DFT results

At the LDA level, (Si, Sn)-codoped t-ZrO2 (P42/nmc) with dopants on 6.25% and 6.25% of cation sites, respectively (σ = 0, single SQS configuration, Zr28Si2Sn2O64) (remark: the same calculation in r2SCAN+rVV10 missed its lab check; the monoclinic phase is strongly distorted; a more distorted form of the stress-free monoclinic phase is lower) shows a total energy difference with respect to the monoclinic polymorph of -32.4 meV per formula unit.

According to r²SCAN+rVV10 on rev-vdW-DF2 geometries, an ordered monolayer of the thiol C12H26S (R-SH → RS* + H*, R = dodecyl, H* on a surface anion) on adsorbate-free RuO2(110) (areal density 2.55 nm⁻², 1-molecule supercell) (remark: not checked against measurements; r2SCAN+rVV10's magnetism here may be an artefact; without spin, though the layer may be magnetic) has a monolayer formation energy per molecule from the uncoated substrate and the vapor (negative values favorable) of -3.43 eV.

At the HSE06 level, Ti on Zn's site in zinc-blende ZnS (space group F-43m) (net spin 0 μB at charge +2 and 1 μB at charge +1) shows an ε(1+/2+) − Ev of 0.63 eV and an Ec − ε(1+/2+) of 2.75 eV.

At the r²SCAN with a full core hole level, an O atom (neighbours Zn at 1.87 Å (which has 4 O), Zn at 1.99 Å (4 O), Zn at 2.00 Å (4 O), Zn at 2.28 Å (5 O)) in amorphous Ga-Zn oxide (Ga:Zn = 1:1) (defect-free, quenched sample 4, 1 eV broadening, energy scale calibrated to ZnO's measured peak) (remark: not checked against measurements; a learned potential made the glass) shows an O K-edge XAS peak cross-section (1st of 2 peaks) of 1.02 Mb and an O K-edge XAS peak cross-section (peak 2 of 2) of 0.98 Mb.

At the r²SCAN+rVV10//rev-vdW-DF2 level, the reaction Ru(dmbd)(CO)3(g) + 5 O3(g) → Ru(s) + 9 CO2(g) + 5 H2(g) (dmbd: 2,3-dimethylbutadiene) (remark: this method missed its lab check, putting depositions too far uphill) shows a ZPE-uncorrected reaction energy (electronic energies only) of -38.01 eV, a thermodynamic driving force as ΔG of reaction at 200 °C, each gas at 1 bar of -43.25 eV, a thermodynamic driving force as ΔG of reaction at 300 °C, each gas at 1 bar of -44.21 eV and a thermodynamic driving force as ΔG of reaction at 400 °C, each gas at 1 bar of -45.16 eV.

At the r²SCAN+rVV10 level, a short-circuited Al(001)/PbZr0.5Ti0.5O3(001)/Al(001) capacitor with a tetragonal P4mm film (16 cation planes thick, ending in (Zr,Ti)O2 below and PbO above, ordered alloy, fcc Al strained to fit the film, abrupt single-domain model, polarized toward the top interface, at the interface that the polarization points toward) (remark: not checked against measurements; an electrode reconstructed) shows a density of atomic contacts across the interface between film-side O and electrode-side Al of 3.1 per nm², a minimum distance between O in the film and Al in the electrode of 1.78 Å, an average O(film)–Al(electrode) bond length of 1.78 Å, a density of atomic contacts across the interface between film-side Pb and electrode-side Al of 25.2 per nm², a minimum distance between Pb in the film and Al in the electrode of 3.01 Å and an average Pb(film)–Al(electrode) bond length of 3.06 Å.

At the ωB97M-V//r²SCAN+rVV10 level, the ligand transfer F* + In(CH3)3 → CH3* + InF(CH3)2, which hands CH3 to a top Mg atom (originally bonded to 5 F) on (110) facet of MgF2 (1.58 nm^2 surface supercell) (remark: r2SCAN+rVV10 missed its lab check on barriers; a higher saddle may lie on the way; no saddle was found; the ligand ends on another atom) shows a largest cumulative energy rise from any state to a later one on the reaction and desorption pathway of 2.91 eV.

According to PBEsol ΔSCF on r²SCAN+rVV10 geometries, an O atom (in a molecule with no bond to the surface; bonded to C; accepting an H bond from O) of intact adsorbed EtCOOH on (101)-oriented α-cristobalite SiO2 with surface concentrations of 2.4 × 10¹⁴ OSi(CH3)3/cm² and 2.4 × 10¹⁴ OH/cm² (areal coverage of 0.61 per square nanometer) (remark: its lab check passed, but had no case like this; one of several forms of this termination; at best metastable, as a reacted form is lower) has an O 1s binding energy (referenced to the vacuum level of the adsorbate-free surface, calibrated to one measured line) of 537.03 eV and an O 1s core-level shift with respect to the substrate line of -0.19 eV.

At the PBEsol level, polar orthorhombic (Pca21) HfO2 with Sc on 6.25% of the cation sites and V on 6.25% of the cation sites (stress-free, one quasi-random Hf28Sc2V2O64 cell, uniform polarization reversal through the tetragonal structure) (remark: the same calculation in r2SCAN+rVV10 missed its lab check; the tetragonal structure is distorted; real films switch at far lower fields) shows an ideal coercive field from the steepest point of the switching energy profile, forward of 11.1 MV/cm and an intrinsic coercive field for backward switching, from the steepest slope of the energy path of 12.2 MV/cm.

According to TASK, substitutional nitrogen (N_O) near the interface in an amorphous Al2O3-on-InGaZnO4 stack, both layers amorphous (site with 1 Ga, 2 In and 1 Zn neighbors in amorphous InGaZnO4, 2.7 Å away from interface 2) (remark: one site in one model; a metastable level in HSE06; the defect moves or rebonds away from this site; a nearby site is lower; a lower state of another sort isn't counted; includes a wider rearrangement of the stack; not converged with the cell's size; an unsure charge correction; the same calculation in HSE06 missed its lab check) has a (+4/+3) charge transition level above the VBM of amorphous InGaZnO4 of 1.13 eV.

According to ωB97M-V/SMD//B3LYP-D4, the second transition state in the aqueous cleavage of the Si-O bond of Si(OH)3-OH by HF2⁻ (6 further explicit waters, etchant at 1 mol/L, associative path; at this point: H transfer) has a Wiberg bond order (WBO) of the silicon–oxygen bond to the leaving group of 0.53, an IAO partial charge of the central Si of 1.91 e and an IAO atomic charge on the departing O atom of -0.83 e.

At the r²SCAN-D4//ωB97X-D3(BJ) level, the ligand exchange Pt(acac)2 + SiH2I2 → Pt(acac)I + SiH2IOC(CH3)(CHC(CH3)(O)) in the gas phase (acac: acetylacetonate) (remark: not checked against measurements) shows a ΔrH(298 K) of 98.0 kJ mol⁻¹.

At the PBEsol level, an atom of tantalum in place of titanium at the coherent boundary between the (001) face of C54 TiSi2 and the O-terminated (0001) face of α-quartz SiO2 (0.59 nm² per solute atom, 1:1 coincidence of surface unit cells, 0.1° in-plane rotation, strain in SiO2 of -2.9% and -3.4%, a-axis shortest and c-axis longest) (remark: not checked against measurements; an idealized interface, with no sites tried inside the SiO2) shows an energy of the solute at its most stable segregation site minus that on a substitutional site in bulk TiSi2 of 0.13 eV.

According to r²SCAN+rVV10//rev-vdW-DF2, the reaction NH3* + Cl* → NH2* + HCl* on Si-terminated Mo5Si3(110) (remark: the same calculation in rev-vdW-DF2 missed its lab check) has an activation barrier with respect to the separately adsorbed reactants of 1.65 eV.

At the RPBE on r²SCAN geometries level, Zr diffusion by exchange with a vacancy in MoSi2 (space group I4/mmm, No. 139) (on the Mo sublattice, in a pair with one Mo vacancy) (remark: not checked against measurements; an upper bound; activation energies built on it missed their lab check) shows an Em in the (001) plane of 5.64 eV and an energy of the highest solute–vacancy exchange transition state above the lowest-energy solute–vacancy pair of 3.63 eV.

According to LAK on r²SCAN geometries, a Ga atom (bonded to 4 O; 3.11 Å from the defect) at interstitial H (charge -1; as a hydroxyl; nearest metals Ga at 2.3 Å, Ga at 2.4 Å, Ga at 2.4 Å, Zn at 2.7 Å and Ga at 3.1 Å) in amorphous gallium zinc oxide with an atomic Ga:Zn ratio of 5:1 (remark: such values missed their lab check; a learned potential made the glass; metals trap two of the electrons; includes a lasting rearrangement of the glass) has a C_Q (e²qQ/h) of ⁷¹Ga of -25.0 MHz.